First-principles data

When the Pt(001)/P4mm-BaTiO3(001)/Pt(001) junction in short circuit (17 cation planes thick, ending in BaO, fcc Pt strained to fit the film, abrupt single-domain model, with Ca in place of all the outermost cations at its top interface, polarized away from the top interface, planes counted from the interface that the polarization points away from) is calculated with r2SCAN+rVV10 (remark: not checked against measurements), the electronic density of states D(EF) in cation layer 7 is 9.3e-07 per eV per cation, the electronic density of states D(EF) in cation layer 8 is 9.6e-06 per eV per cation, the electronic density of states D(EF) in cation layer 9 is 6.5e-08 per eV per cation, the electronic density of states D(EF) in cation layer 10 is 2.6e-06 per eV per cation, the electronic density of states D(EF) in cation layer 11 is 4.1e-08 per eV per cation and the electronic density of states D(EF) in cation layer 12 is 2.3e-05 per eV per cation.
When the Pt(001)/P4mm-PbTiO3(001)/Pt(001) junction in short circuit (17 cation planes thick, ending in PbO, fcc Pt strained to fit the film, abrupt single-domain model, with Ba in place of all the outermost cations at its top interface, polarized away from the top interface, planes counted from the interface that the polarization points away from) is calculated with r2SCAN+rVV10 (remark: not checked against measurements), the electronic density of states D(EF) in cation layer 7 is 3.8e-07 per eV per cation, the electronic density of states D(EF) in cation layer 8 is 4e-07 per eV per cation, the electronic density of states D(EF) in cation layer 9 is 4.2e-07 per eV per cation, the electronic density of states D(EF) in cation layer 10 is 1.4e-06 per eV per cation, the electronic density of states D(EF) in cation layer 11 is 4.5e-06 per eV per cation and the electronic density of states D(EF) in cation layer 12 is 2.3e-05 per eV per cation.
We ran r2SCAN+rVV10 on a wurtzite Al0.67Sc0.33N(0001) film sandwiched between two Mo(110) electrodes under short-circuit boundary conditions (8 cation planes thick, ordered alloy with zigzag chains of the rarer cation, bcc Mo strained to fit the film, abrupt single-domain model, with 1/3 H added for each outermost cation at its top interface, polarized away from the top interface, planes counted from the interface that the polarization points away from) (remark: not checked against measurements) and found that its electronic density of states D(EF) in cation layer 7 is 0.011 per eV per cation and its electronic density of states D(EF) in cation layer 8 is 0.053 per eV per cation.
When the TiN/o-Hf0.5Zr0.5O2/TiN stack in short circuit ((001)-oriented Pca2_1 film, Ti-terminated (111) electrodes) (8 cation planes thick, ordered alloy, rock-salt TiN strained to fit the film, abrupt single-domain model, polarization counted from cubic fluorite, with Hf in place of all the outermost cations at its top interface, polarized away from the top interface, planes counted from the interface that the polarization points away from) is calculated with r2SCAN+rVV10 (remark: not checked against measurements; the film became distorted at an interface), the electronic density of states D(EF) in cation layer 7 is 0.069 per eV per cation and the electronic density of states D(EF) in cation layer 8 is 0.34 per eV per cation.
When a wurtzite Al0.67Sc0.33N(0001) capacitor with Ru(0001) electrodes under short-circuit boundary conditions (8 cation planes thick, ordered alloy with zigzag chains of the rarer cation, hcp Ru strained to fit the film, abrupt single-domain model, with 1/3 N removed for each outermost cation at its top interface, polarized away from the top interface, planes counted from the interface that the polarization points away from) is calculated with r2SCAN+rVV10 (remark: not checked against measurements), the electronic density of states D(EF) in cation layer 7 is 0.014 per eV per cation and the electronic density of states D(EF) in cation layer 8 is 0.052 per eV per cation.
We ran r2SCAN+rVV10 on a shorted capacitor of polar (Pca21) Hf0.5Zr0.5O2 (001) between Mo(110) electrodes (8 cation planes thick, ordered alloy, bcc Mo strained to fit the film, abrupt single-domain model, polarization counted from cubic fluorite, polarized from bottom to top, with one added H atom between cation planes 1 and 2 from the bottom, one per 79 Å², neutral cell, planes counted from the interface that the polarization points away from) (remark: not checked against measurements) and found that its electronic density of states D(EF) in cation layer 7 is 0.0085 per eV per cation and its electronic density of states D(EF) in cation layer 8 is 0.16 per eV per cation.
When a short-circuited LaNiO3(001)/wurtzite GaN(0001)/LaNiO3(001) capacitor with NiO2-terminated electrodes (8 cation planes thick, cubic perovskite LaNiO3 strained to fit the film, single domain, planes counted from the interface that the polarization points away from) is calculated with r2SCAN+rVV10 (remark: not checked against measurements; an electrode reconstructed; an interface reacted), the electronic density of states D(EF) in cation layer 7 is 0.0032 per eV per cation and the electronic density of states D(EF) in cation layer 8 is 0.0077 per eV per cation.
When a short-circuited Rh(111)/Hf0.5Zr0.5O2(111)/Rh(111) capacitor with the film in the ferroelectric Pca2_1 phase (10 cation planes thick, ordered alloy, fcc Rh strained to fit the film, abrupt single-domain model, polarization counted from cubic fluorite, planes counted from the interface that the polarization points away from) is calculated with r2SCAN+rVV10 (remark: not checked against measurements), the electronic density of states D(EF) in cation layer 7 is 9.5e-06 per eV per cation, the electronic density of states D(EF) in cation layer 8 is 0.00020 per eV per cation, the electronic density of states D(EF) in cation layer 9 is 0.0043 per eV per cation and the electronic density of states D(EF) in cation layer 10 is 0.078 per eV per cation.